## zinc-blende SZn, substitutional As impurity at the Zn site (As_Zn), sublattice concentration 1/27
PBEsol+U results
remark: doubtful: the moment doesn't fit the electron count, so bands are partly filled on this k-mesh
total spin magnetic moment of the cell: 0.721 Bohr magnetons
largest on-site spin moment: 0.190 Bohr magnetons

## tetragonal Si2Y
BLYP results
density of electronic states g(E) within roughly 0.4 eV on either side of the Fermi level: 0.437 states/eV per atom

## V-Cr-Ru compound VCr3Ru4 (Im-3m)
DFT-PBEsol results
remark: doubtful: the cell and its end members may not have kept one structure
mixing energy relative to VRu and CrRu in the Pm-3m structure: -14.82 meV atom⁻¹

## Au-Sn compound AuSn2 (C2/c), (001) slab, 6.4 Å slab
DFT-PBEsol results
remark: doubtful
density of electronic states g(E) within roughly 0.2 eV on either side of the Fermi level: 0.537 states/eV per atom

## Nb-In compound Nb5In2 (C2/m), (100) slab, 9.9 Å slab
DFT-r2SCAN results
density of electronic states g(E) within roughly 0.2 eV on either side of the Fermi level: 0.765 states/eV per atom

## barium gallium oxide (BaGa4O7) (C2/c), substitutional S impurity at the O site (S_O) (site 3 of 4), sublattice concentration 1/14
DFT (LDA) results
remark: doubtful: it includes the strain energy of another functional's geometry
energy of substitution: 2.52 eV

## S3Sb2 (P2_1/m), free-standing 2D crystal, 1-layer slab
rVV10 results
cleavage energy: 0.45 J m-2

## F3O3Rb3W (R3), substitutional S impurity at the O site (S_O), sublattice concentration 1/9
DFT-PBEsol results
energy of substitution: 2.55 eV